Calculated properties

When W2Nb2SSe7 (P3m1, #156) is calculated with r2SCAN+rVV10, the cell volume per atom is 21.1 Å³/atom.
When BeCd3SeTe3 (Amm2) is calculated with r²SCAN, the cell volume per atom is 30.2 Å³/atom.
We ran PBEsol on Y6InBiO2 (Fm-3m) (+0.5% uniaxial strain along [110]) and found that its lowest q = 0 optical phonon frequency ν_opt (minus sign if imaginary) is 66.98 cm^-1.
We ran r²SCAN on Mn2Ge (P63/mmc, #194) (+4.5% shear strain between [0001] and [11-20]) and found that its mean NN distance is 2.515 Å, its shortest center-to-vertex distance in the Ge coordination polyhedron is 2.451 Å and its first-shell Ge bond distance (max.) is 2.830 Å.
We ran HISS on Ni4SeO3 (I-42m, #121) and found that its mixing energy relative to NiO and NiSe in the P42/mmc structure is 273.2 meV/atom.
We ran LDA on FeCoSn4 (I422, #97) and found that its cell volume per atom is 17.6 Å³/atom.
When Cu2SiS2Te (Imm2, #44) is calculated with HSE06, the cell length a is 3.902 Å, the lattice parameter b is 11.29 Å, the unit-cell parameter c is 5.593 Å, the ρ is 4.676 g/cm^3, the mean NN distance is 2.258 Å and the Te–neighbour distance averaged over the 4 closest atoms is 2.596 Å.
When CaSbS2Br (C2/m, #12) is calculated with HSE06+D3(BJ), the calculated band gap is 2.28 eV.
When L12 Ni3In (+2% uniaxial strain along [110]) is calculated with LDA, the electronic density of states near the Fermi level (within about 0.2 eV) is 1.203 states/eV per atom, the ⟨vF⟩ is 2.164 10⁵ m/s, the DOS spin polarization near EF is -25.12 %, the highest spin magnetic moment among all atomic sites is 0.168 μB, the elastic strain energy is 2.659 meV/atom and the stress along the uniaxial loading direction (positive for tension) is 3.429 GPa.
When BiTaO4 (I41/a, #88) is calculated with r2SCAN+rVV10, the enthalpy of formation is -2.41 eV/atom.
When OsCuAl (P4/nmm, #129) is calculated with r²SCAN, the lowest q = 0 optical phonon frequency ν_opt (minus sign if imaginary) is 85.89 cm^-1.
We ran r2SCAN-L on Ba2TaSnO6 (P4/mmm, #123) (at 4 GPa) and found that its calculated band gap is 0.00 eV.
We ran PBEsol on SrCd2O3 (P-3m1, #164) and found that its enthalpy of formation is -1.64 eV/atom.
When PtAgCu (I4mm, #107) is calculated with EAM (force field) (remark: doubtful: it relaxed to a cell whose proportions differ from the given one's by over 8%), the lowest q = 0 optical phonon frequency ν_opt (minus sign if imaginary) is 96.06 cm^-1.
When BaAuCu (P-6m2) is calculated with LDA, the cell volume per atom is 24.5 Å³/atom.
When TiSiC2 (P63mc) is calculated with PET-OMAD-S+D3(BJ) (machine-learned potential), the enthalpy of formation is -0.08 eV/atom.